DFT results

At the r²SCAN+rVV10 level, the band of the torsion of OH2 bonded to Zr (3 modes per cell) on hydroxylated (-111) face of monoclinic-phase ZrO2 with singly coordinated OH at 2.3 nm⁻², bridging OH at 2.3 nm⁻² and molecular H2O at 2.3 nm⁻² (1.3 nm² surface cell) (remark: not checked against measurements) shows an I_IR per cell (E ⊥ surface) of 37 km/mol. According to GGA-PBEsol, the band of the O-H stretch of hydrogen-bonded OH bonded to Si (the higher in wavenumber of 2 such; one mode per cell) at the reacting site before the step O-Hf(C5H5)(NMe2)2* → O-HfH(C5H5)(NMe2)* + MeN=CH2 (earlier: HfCp(NMe2)3 binds at O-H and loses NMe2 as HNMe2) on hydroxylated (101) face of α-cristobalite SiO2 with 4.9 OH nm⁻² present as single silanols (1.6 nm² surface cell) (remark: not checked against measurements; rough, from few k-points) has an integrated IR absorption intensity per cell, summed over both in-plane polarisations of 1200 km/mol.